{"compound": "MgCl2(10-14)", "system": "reaction Mg* + 2 Cl* + PF3(g) → Mg vacancy + MgCl2(PF3)(g) at a top Mg atom (originally bonded to 5 Cl), 1.56 nm² cell", "method": "HSE06-D3(BJ)//r2SCAN+rVV10", "remark": "not checked against measurements", "overall reaction energy per atom removed [eV]": 3.14}
{"compound": "an N vacancy with added H near the interface of Si3N4 on the polar faces of GaN", "system": "6.0 Å into the GaN from interface 2, the N face, (000-1), of GaN against Si3N4", "method": "HSE06", "remark": "one site in one model; this method missed its lab check", "isotropic Ga-69 hyperfine coupling of the atom with the most spin (charge state -1) [MHz]": 1588.2}
{"compound": "reaction HCl* → Cl* + H* on Al/Cu-terminated η2-CuAl(001) (axes b < c < a)", "method": "harmonic transition-state theory on r2SCAN+rVV10//rev-vdW-DF2", "remark": "the same calculation in rev-vdW-DF2 missed its lab check on barriers", "log10 of the forward rate constant in s⁻¹ (200 °C)": 12.3, "log10 of the forward rate constant in s⁻¹ (300 °C)": 12.3, "log10 of the forward rate constant in s⁻¹ (400 °C)": 12.3, "log10 of the backward rate constant in s⁻¹ (300 °C, per site at unit coverages)": -2.0, "log10 of the reaction probability per collision from the gas (300 °C)": -0.1}
{"compound": "interstitial O near the interface of SiO2 on 4H-SiC(11-20)", "system": "1.7 Å into the 4H-SiC from interface 2, bonded to 3 Si at charge +2, bonded to 1 C + 1 Si at charge -2", "method": "HSE06", "remark": "one site in one model; includes a wider rearrangement of the stack; this method missed its lab check", "transition level above valence band of 4H-SiC (0/-2) [eV]": 3.07, "transition level below conduction band of 4H-SiC (0/-2) [eV]": 0.07, "transition level above valence band of amorphous SiO2 (0/-2) [eV]": 5.18, "transition level below conduction band of amorphous SiO2 (0/-2) [eV]": 2.29}
{"compound": "reaction of InCl3 with PH3 to form In(PH2)Cl2 and HCl in the gas phase", "method": "r2SCAN-D4//ωB97X-D3(BJ)", "remark": "the same calculation in ωB97M-V missed its lab check on activation energies; the saddle lies below the separated products", "activation enthalpy at 298 K (from separated reactants, singlet path) [kJ/mol]": 33.6}
{"compound": "(110) face of GaSb with no preadsorbed species", "system": "etch step *SbH2 + *SbH → *Sb + SbH3(g) (SbH3 forming from SbH2 and a neighbouring SbH; once the site has reacted with 3 HCl), 1.58 nm² cell", "method": "r2SCAN+rVV10", "remark": "not checked against measurements; other bonds change too; the initial surface may have a lower form; the path doesn't form the gaseous product", "reverse barrier (from the adsorbed products) [eV]": 0.34}
{"compound": "Pd diffusion along the coincidence interface of Cu(111) with N-terminated WC-type TaN(0001)", "system": "matched at 4:3 surface cells, rotated by 30°, TaN strained by -0.6% and -0.6%", "method": "r2SCAN", "remark": "this method missed its lab check; an idealized interface", "segregation energy from its most stable site in bulk Cu (negative if bound) [eV]": -0.02}
{"compound": "SiMe3(NMe2) adsorbed on β-Si3N4(10-10) with 4.5 NH2 and 4.5 NH per nm²", "system": "coverage 0.76 per nm², intact", "method": "rev-vdW-DF2//r2SCAN+rVV10", "remark": "not checked against measurements", "adsorption energy (negative if bound) [eV]": -0.65}
{"compound": "amorphous Ga-Zn oxide (Ga:Zn = 1:5)", "system": "O atom (neighbours Zn at 1.95 Å (which has 5 O), Zn at 1.98 Å (4 O), Zn at 1.99 Å (4 O), Zn at 2.02 Å (4 O)), defect-free, quenched sample 3, 1 eV broadening, energy scale calibrated to ZnO's measured peak", "method": "r2SCAN with half a core hole", "remark": "such values missed their lab check; a learned potential made the glass", "onset of the O K-edge absorption (where the cross-section reaches 0.25 Mb) [eV]": 531.68, "centroid of the O K-edge absorption (over 528 to 548 eV) [eV]": 539.20, "peak energy of the O K-edge absorption (1st of 4 peaks) [eV]": 534.5, "peak energy of the O K-edge absorption (2nd of 4 peaks) [eV]": 539.4, "peak energy of the O K-edge absorption (3rd of 4 peaks) [eV]": 542.5, "peak energy of the O K-edge absorption (4th of 4 peaks) [eV]": 546.7}
{"compound": "diamond(111), with one H on each top C atom, after adsorbing 1.1 O per nm²", "system": "reaction H2O(g) → O(surface) + H2(g), 0.88 nm² cell", "method": "RPA@PBEsol//r2SCAN+rVV10", "remark": "r2SCAN+rVV10 missed its lab check on metals", "mean reaction energy (from zero up to this coverage) [eV]": 0.88}
{"compound": "HfF4(100)", "system": "ligand transfer F* + BCl3 → Cl* + BFCl2, which hands Cl to a top Hf atom (originally bonded to 6 F; already with 1 Cl in place of as many F), 1.52 nm² cell", "method": "r2SCAN+rVV10", "remark": "this method missed its lab check on barriers; a more strongly bound state lies off this path; no saddle was found", "overall barrier (largest rise from any state to a later one, desorption included) [eV]": 0.55}
{"compound": "gas-phase reaction MoO2Br2 + Si(OH)3(Si(OH)3) → MoO2(Si(OH)3)Br + SiBr(OH)3", "system": "second reactant: a molecular model of an oxygen vacancy, which is an Si-Si bond; surface modeled: silica", "method": "transition-state theory with Eckart tunneling on PW6B95-D3(BJ)//ωB97X-D3(BJ) (ωB97X-V for some structures)", "remark": "not checked against measurements; another of the model's groups binds in the highest saddle, which may lie too low; a far lower saddle may exist; another path may be far faster", "log10 of the rate constant in cm³ molecule⁻¹ s⁻¹ (100 °C, high-pressure limit)": -27.7, "log10 of the rate constant in cm³ molecule⁻¹ s⁻¹ (200 °C, high-pressure limit)": -25.5, "log10 of the rate constant in cm³ molecule⁻¹ s⁻¹ (300 °C, high-pressure limit)": -24.1, "log10 of the rate constant in cm³ molecule⁻¹ s⁻¹ (400 °C, high-pressure limit)": -23.0}
{"compound": "α-cristobalite SiO2(101) at a hydroxyl coverage of 4.9 nm⁻² (one OH per silanol Si)", "system": "reaction O-SiH2(NHtBu)* + OH → O-SiH(NHtBu)* + H2O (hydrogen abstraction by a radical; following O-H* + SiH2(NHtBu)2 → O-SiH2(NHtBu)* + tBuNH2; the grafted Si is bonded to one O of the surface), 1.63 nm² cell", "method": "RPBE//r2SCAN+rVV10", "remark": "not checked against measurements; no saddle was found", "overall barrier (largest rise from any state to a later one, desorption included) [eV]": 0.05}
{"compound": "rhombohedral GaInZnO4", "space_group": "R3m", "system": "Na replacing Ga, ordered model, charge -2, no free-carrier scattering, 1e20 defects/cm³", "method": "HSE06 (partly with r2SCAN force constants) + T-matrix and Boltzmann transport", "remark": "the same calculation in r2SCAN missed its lab check on dopants that give free carriers; the real, disordered material conducts heat much less well", "mean phonon-defect scattering rate from the mass change alone (1.5 THz) [ns⁻¹]": 0.21, "mean phonon-defect scattering rate from the mass change alone (4 THz) [ns⁻¹]": 2.8}
{"compound": "c-In2O3", "system": "Co replacing In, on the In site with 6 O neighbours at a mean 2.18 Å, net spin 4 μB at charge 0 and 3 μB at charge -1", "method": "DD-r2SCAN", "remark": "such values missed their lab check", "vertical emission energy if radiative (electron capture at charge 0) [eV]": 0.12, "vertical photoionization energy (electron release from charge -1) [eV]": 1.99}
{"compound": "gaseous SiMe(NH2)2", "system": "name: diamido(methyl)silicon", "method": "binary-encounter-Bethe (BEB) theory on G0W0 levels//ωB97X-D3(BJ)", "remark": "not checked against measurements", "total electron-impact ionization cross section at 8 eV [Å²]": 0.161, "total electron-impact ionization cross section at 10 eV [Å²]": 0.521, "total electron-impact ionization cross section at 12 eV [Å²]": 1.20, "total electron-impact ionization cross section at 15 eV [Å²]": 2.59, "total electron-impact ionization cross section at 20 eV [Å²]": 5.34, "total electron-impact ionization cross section at 30 eV [Å²]": 9.19}
{"compound": "h-BN", "space_group": "P6_3/mmc", "system": "N vacancy adjacent to Mg replacing B, at the measured lattice, charge -1, spin 1/2, about Cs symmetry, nucleus: N with 3 B at 1.44 to 1.45 Å, 3.28 Å from the atom with the most spin, mean of 2 alike", "method": "HSE06", "principal ¹⁴N hyperfine value (smallest in size) [MHz]": 1.22, "principal ¹⁴N hyperfine value (middle in size) [MHz]": 1.25, "principal ¹⁴N hyperfine value (largest in size) [MHz]": 2.47, "core-polarization part of the isotropic ¹⁴N hyperfine coupling [MHz]": -0.29}
{"compound": "cubic AlSc", "space_group": "Pm-3m", "system": "free-standing [100] nanowire (d = 0.76 nm), 8 atoms per repeat, as Al4Sc4", "method": "r2SCAN", "remark": "magnetic here, unlike the bulk, perhaps spuriously; a lower magnetic state may have been missed", "largest atomic magnetic moment [μB]": 0.20, "lowest atomic magnetic moment (negative if opposed to the largest) [μB]": 0.00, "net sum of the atomic magnetic moments (per 8-atom cell) [μB]": 0.69}
{"compound": "hydroxyl-covered anatase TiO2(001) with a terminal OH density of 4.7 × 10¹⁴ cm⁻²", "system": "Ti atom (in ClHOTi; bonded to O and Cl, and to 2 O of the surface) of the adsorbed product of the step (O)2TiCl2* + H2O → (O)2TiCl(OH)* + HCl (earlier: TiCl4 binds at O-H and loses Cl as HCl, then the grafted group loses Cl as HCl to another O-H), coverage 0.78 per nm²", "method": "PBEsol ΔSCF on r2SCAN+rVV10 geometries", "remark": "not checked against measurements; the real surface's full reconstruction is left out; the product may have lower forms; less sure for a transition metal in a compound", "core-level Ti 2p3/2 binding-energy shift (relative to Ti bonded to 4 Cl in gaseous TiCl4) [eV]": -1.91}
{"compound": "RhAl", "space_group": "Pm-3m", "system": "Cu migration by the vacancy mechanism, on Rh's site, paired with a vacancy of Rh, rich limits set by the pure elements or spontaneous vacancies, ignoring other compounds", "method": "RPBE on r2SCAN geometries", "remark": "the same calculation in r2SCAN missed its lab check; an upper bound; diffusion in real samples may be far faster", "activation energy of diffusion with equilibrium vacancies (Rh-rich) [eV]": 4.64, "activation energy of diffusion with equilibrium vacancies (Al-rich) [eV]": 3.06}
{"compound": "amorphous In-Ga mixed oxide with a molar In-to-Ga ratio of 1:2", "system": "O atom (bonded to 2 In and 1 Ga; 2.80 Å from the defect) at an O vacancy holding one H (charge +1; as H on metal; the missing O was bonded to 3 Ga; nearest metals Ga at 1.6 Å, Ga at 2.8 Å, Ga at 2.9 Å, In at 3.1 Å and Ga at 3.5 Å)", "method": "r2SCAN", "remark": "such values missed their lab check; a learned potential made the glass; the sign means little, as η is near 1", "quadrupole coupling C_Q of ¹⁷O [MHz]": -4.02, "field-gradient asymmetry η": 0.90}
{"compound": "gas-phase formation of Al(C2H5)2(CH3) and Zn(C2H5)(CH3) from Al(C2H5)(CH3)2 and Zn(C2H5)2 via ligand exchange", "method": "ωB97X-D3(BJ)", "reaction entropy at 298 K and 1 bar [J/(mol K)]": -1.3, "zero-point contribution to the reaction enthalpy [kJ/mol]": -0.1}
{"compound": "rock salt AlN with Li on 2.08% of the cation sites and Si on 4.17% of the cation sites", "system": "stress-free, one quasi-random Al45Si2LiN48 cell", "method": "LDA", "remark": "the same calculation in r2SCAN+rVV10 missed its lab check", "energy relative to the wurtzite phase [meV per formula unit]": 199.3}
{"compound": "cubic Cu2O", "space_group": "Pn-3m", "system": "O vacancy adjacent to Mg replacing Cu, charge -1, atom: Mg with 4 O at 1.90 to 2.06 Å, part of the defect", "method": "r2SCAN ΔSCF", "remark": "such values missed their lab check, which had only other elements; the frozen core may make Mg's shifts 10 to 20% too large", "core-level Mg 2p binding-energy shift (relative to Mg on Cu's site at charge +1) [eV]": -1.90, "initial-state part of the Mg 2p shift (relative to Mg on Cu's site at charge +1) [eV]": -1.84, "final-state (screening) part of the Mg 2p shift (relative to Mg on Cu's site at charge +1) [eV]": -0.06}
{"compound": "GaN(0001), with NH2 on three in four of the top Ga atoms and NH3 on the rest, after replacing 5.7 NH2 per nm² by Br", "system": "reaction NH2(surface) + 1/2 Br2(g) → Br(surface) + 1/2 N2(g) + H2(g), 1.05 nm² cell", "method": "HSE06//r2SCAN+rVV10", "remark": "not checked against measurements; a rebuilt layer, which a real surface needn't reach; the polar slab has an unscreened field", "mean reaction energy (from zero up to this coverage) [eV]": -0.40}
{"compound": "(110) surface of copper, initially bare, with 5.6 bromine atoms added per square nanometer", "system": "recoil ejection of Br from the surface, kick along the outward normal to the Br atom, which has 2 Br-Cu bonds to the surface and is outermost, 0.72 nm² cell at 0 K, one trajectory after a recoil of 3.989 eV", "method": "r2SCAN molecular dynamics", "greatest force pulling the Br back [eV/Å]": 2.03, "rise of the Br at the greatest force [Å]": 0.60, "angle of its flight from the normal (as the Br comes clear) [degrees]": 0, "kinetic energy of its lateral motion (as the Br comes clear) [eV]": 0.00, "kinetic energy of the slab (as the Br comes clear) [eV]": 0.15, "largest displacement in the slab (as the Br comes clear) [Å]": 0.25}
{"compound": "amorphous In-Zn oxide (In:Zn = 5:1)", "system": "Zn atom (bonded to 5 O; 3.79 Å from the defect) at an O vacancy (charge +2; the missing O was bonded to 4 In; nearest metals In at 2.3 Å, In at 2.7 Å, In at 2.7 Å, In at 2.9 Å and In at 3.5 Å)", "method": "r2SCAN", "remark": "such values missed their lab check; a learned potential made the glass; includes a lasting rearrangement of the glass", "quadrupole coupling C_Q of ⁶⁷Zn [MHz]": -16.5, "field-gradient asymmetry η": 0.71}
{"compound": "m-ZrO2", "system": "Se replacing O, charge -1, spin 1/2, on the O site with 3 Zr at a mean 2.09 Å, about C1 symmetry, nucleus: Se with 4 Zr at 2.48 to 2.96 Å and 3 O at 2.68 to 2.79 Å, part of the defect, 2.49 Å from the atom with the most spin", "method": "PBEsol on HSE06 geometries", "net spin on the atom (in its Voronoi cell) [electrons]": 0.010}
{"compound": "water attack on cluster-modeled ZnSe (Zn(OH)(H2O)2-SeH) with Zn-Se bond rupture in aqueous solution", "system": "3 further explicit waters, in pure water, hydrolysis", "method": "ωB97M-V/SMD//B3LYP-D4", "remark": "this method missed its lab check; the metal has fewer neighbors than in many solids, so may react far more easily than its film; the metal may hold too few waters; ωB97M-V's barriers on metals are below measured ones", "Gibbs energy barrier at 25 °C (largest rise from the reactants or any minimum reached first) [kJ/mol]": 50.5, "log10 of the Eyring rate per bond in s⁻¹ (25 °C, in pure water)": 4.0}
{"compound": "first transition state in the aqueous cleavage of the Si-Si bond of Si(OH)3-Si(SiH3)2GeH3 (a cluster model of SiGe) by water", "system": "3 further explicit waters, in pure water, associative path; at this point: Si-O forms", "method": "B3LYP-D4/C-PCM", "Si-Si distance (bond to the leaving group) [Å]": 2.341, "magnitude of the imaginary frequency [cm-1]": 113, "Si-O distance (forming bond) [Å]": 2.285, "angle between the forming bond and the bond to the leaving group [degrees]": 83}
{"compound": "non-crystalline Si4O5N2", "system": "reaction Si-O + HBr → Si-Br + H-O of one molecule with one Si-O bond, at one 1.61 Å bond picked as typical, with the attacked Si bonded to 3 O and 1 N, and the leaving O to 2 Si at an angle of 149° to the bond", "method": "transition-state theory on r2SCAN+rVV10", "remark": "not checked against measurements; a learned potential made the glass; the attacked bond doesn't fully break; no tunnelling or back reaction", "log10 of the prefactor in s⁻¹ (including the zero-point term, 25 °C)": 11.6, "log10 of the rate constant in s⁻¹ (once the molecule is beside the bond, 400 °C)": 7.3, "log10 of the rate per bond in s⁻¹ (in equilibrium with the gas at 1 bar, 400 °C)": -12.3, "log10 of the prefactor in s⁻¹ (including the zero-point term, 400 °C)": 12.3, "log10 of the rate constant in s⁻¹ (once the molecule is beside the bond, 900 °C)": 9.6, "log10 of the rate per bond in s⁻¹ (in equilibrium with the gas at 1 bar, 900 °C)": -4.8}
{"compound": "bare Au(111) surface", "system": "ordered monolayer of the alcohol C12H26O (R-OH → RO* + ½ H2, R = dodecyl), 5.49 molecules per nm², 2 per cell", "method": "rev-vdW-DF2", "remark": "without the herringbone reconstruction", "number of gauche bonds in the tails [per cell]": 0, "mean number of bonds to the surface [per molecule]": 2, "mean bond length from the molecule's O to the surface's Au [Å]": 2.27}